Computed values

## adsorbed H2 on Mo(110) with preadsorbed C6H6 at 2.3 per nm², surface cell area 1.75 nm²
optB88-vdW//rev-vdW-DF2 results
remark: the same calculation in rev-vdW-DF2 missed its lab check on clean surfaces
adsorption energy ΔE_ads (exothermic negative): -0.38 eV

## Ir(211) with adsorbed C2H6
rev-vdW-DF2 results
remark: this method missed its lab check
adsorption energy ΔE_ads (exothermic negative): -0.39 eV
E_f (vs. CH4(g), H2(g)): 0.32 eV

## B2H6 adsorbed on fluorinated monoclinic HfO2(001), with 7.6 bridging F per nm², coverage 0.95 per nm², intact
ωB97M-V//r²SCAN+rVV10 results
remark: not checked against measurements; one of several forms of this termination; the surface is metastable, as it has a lower form; at best metastable, as a reacted form is lower in r2SCAN+rVV10
adsorbate binding energy E_b (more negative = stronger binding): -0.55 eV

## Zr(NMe2)4 adsorbed on Si(100)-(2×1), with one F on each dimer atom, adsorbed without dissociation, 0.85/nm²
RPBE-D3//r²SCAN+rVV10 results
remark: not checked against measurements; at best metastable, as a reacted form is lower in r2SCAN+rVV10
adsorbate binding energy E_b (more negative = stronger binding): -1.02 eV

## NEt3 adsorbed on dried amorphous SiO2, with strained, exposed Si and 1.4 free OH per nm², adsorbed without dissociation, 0.69/nm²
rev-vdW-DF2//r²SCAN+rVV10 results
remark: the same calculation in r2SCAN+rVV10 missed its lab check; one small patch, and a learned potential made the glass; the surface is metastable, as it has a lower form
adsorbate binding energy E_b (more negative = stronger binding): -1.66 eV

## Rh(acac)(CO)2 adsorbed on Rh(111) precovered with 10.2 Si per nm², 1.57 nm² cell, acac: acetylacetonate
optB88-vdW//rev-vdW-DF2 results
remark: the same calculation in rev-vdW-DF2 missed its lab check on clean surfaces
adsorption energy ΔE_ads (exothermic negative): -3.03 eV

## adsorption system of N2 on hydroxylated ZrO2(-111) (monoclinic phase), 4.5 bridging OH nm^-2, adsorbed without dissociation, 0.75/nm²
rev-vdW-DF2//r²SCAN+rVV10 results
remark: not checked against measurements
adsorbate binding energy E_b (more negative = stronger binding): -0.27 eV

## hexafluorobutadiene adsorbed on bare InP(110), adsorbed without dissociation, 0.68/nm²
RPBE-D3//r²SCAN+rVV10 results
remark: the same calculation in r2SCAN+rVV10 missed its lab check
adsorbate binding energy E_b (more negative = stronger binding): -0.83 eV

## surface-bound Si2H6 on silicon-terminated CoSi2(111)
RPBE//rev-vdW-DF2 results
remark: the same calculation in rev-vdW-DF2 missed its lab check; an adsorbed state has a lower form, perhaps behind a barrier
adsorption energy ΔE_ads (exothermic negative): 0.19 eV
E_f (vs. SiH4(g), H2(g)): 0.31 eV

## fluorinated α-Al2O3(0001) (15.3 bridging F/nm²) with adsorbed NH, adsorbed without dissociation, 0.73/nm²
RPBE-D3//r²SCAN+rVV10 results
remark: not checked against measurements; at best metastable, as a reacted form is lower in r2SCAN+rVV10
adsorbate binding energy E_b (more negative = stronger binding): -0.11 eV

## Cl adatom on clean Ru(10-10), 1.09/nm² coverage
rev-vdW-DF2 results
remark: the same calculation in r2SCAN+rVV10 missed its lab check
adsorbate binding energy E_b (more negative = stronger binding): -4.04 eV
E_ads (vs. ½ Cl2): -2.63 eV

## HfCl4 adsorbed on a free monolayer of MoS2, with one top S in 16 missing, coverage 0.72 per nm², intact
HSE06-D3//r²SCAN+rVV10 results
remark: not checked against measurements
adsorbate binding energy E_b (more negative = stronger binding): -0.86 eV

## HBr adsorbed on hydroxylated β-Ga2O3(010) with 5.8 terminal OH and 5.8 bridging OH per nm², adsorbed without dissociation, 0.73/nm²
rev-vdW-DF2//r²SCAN+rVV10 results
remark: not checked against measurements; at best metastable, as a reacted form is lower in r2SCAN+rVV10
adsorbate binding energy E_b (more negative = stronger binding): -0.31 eV

## CH2CHNH2 adsorbed on Ni/Si-terminated NiSi(010) (axes b < a < c)
r²SCAN+rVV10//rev-vdW-DF2 results
remark: the same calculation in rev-vdW-DF2 missed its lab check
adsorption energy ΔE_ads (exothermic negative): -2.82 eV
formation energy taking CH4(g), NH3(g) and H2(g) as reference states: 0.31 eV

## AlEt3 adsorbed on bare Si0.5Ge0.5(100), with buckled dimers (p(2×2)), adsorbed without dissociation, 0.82/nm²
rev-vdW-DF2//r²SCAN+rVV10 results
remark: the same calculation in r2SCAN+rVV10 missed its lab check; one random arrangement of the alloy; counts from the monomer, though the vapour can be largely dimers; at best metastable, as a reacted form is lower in r2SCAN+rVV10
adsorbate binding energy E_b (more negative = stronger binding): -1.17 eV

## NH2 adsorbed on bare MgO(100), coverage 0.71 per nm², intact
RPBE-D3//r²SCAN+rVV10 results
remark: not checked against measurements
adsorbate binding energy E_b (more negative = stronger binding): -0.70 eV